First-principles data

* NbC(100)/hexagonal La(0001) stack: r2SCAN+rVV10 W_sep 2.60 J/m², minimum interfacial distance 2.58 Å, contact potential 0.34 eV
* InP(110) covered by PtGa2: r2SCAN interfacial energy 0.73 J/m²
* ZrH2(101)/ZrSe3(001) stack: r2SCAN+rVV10 (remark: this method failed a lab check: work of separation) W_sep 1.19 J/m²
* RhSi on GaAs(001): r2SCAN with HSE06 band edges (remark: this method failed a lab check: a barrier's change between two contacts on one III–V crystal; this method failed a lab check: a barrier's change between two nitrides or other such compounds on Si or Ge) Schottky barrier Φn 0.67 eV, Schottky barrier Φp 0.56 eV
* PbS(100)/InGaP2(100) [zincblende (110)] stack: r2SCAN+rVV10 W_sep 0.47 J/m², minimum interfacial distance 2.12 Å, potential step due to the interface dipole -1.19 eV
* WSi2(001)/Y3TaO7(010) stack: r2SCAN+rVV10 minimum interfacial distance 1.63 Å, potential step due to the interface dipole 0.66 eV
* Zn(0001) on Ga2O3(11−20) (corundum structure): r2SCAN+rVV10 interface spacing 2.33 Å
* Al(111) on BAs(110) (zinc blende type): r2SCAN+rVV10 (remark: this method failed its lab check) W_sep 1.47 J/m², min(W_sep, 2γ_metal) 1.47 J/m², contact angle 65 deg
* AlGaN2(000-1) covered by Ti3AlC2: r2SCAN with HSE06 band edges (remark: this method failed its lab check) Schottky barrier Φn 1.50 eV, Schottky barrier Φp 2.69 eV
* V3Pt on amorphous HfSiO4: r2SCAN (remark: a learned potential made the glass; this method failed a lab check: effective work function on HfO₂) effective work function (EWF) 4.320 eV
* Ba0.5Sr0.5TiO3/Sr0.5Ca0.5SnO3 heterostructure grown on Ba0.5Sr0.5TiO3(001): a dielectric-dependent hybrid with spin–orbit coupling (remark: this method failed a lab check: barrier for electrons) conduction band offset (Sr0.5Ca0.5SnO3 relative to Ba0.5Sr0.5TiO3) 0.546 eV
* KO(010)/Ba3In2O6(001) stack: r2SCAN+rVV10 W_sep 0.69 J/m², minimum interfacial distance 2.43 Å, potential step due to the interface dipole -1.10 eV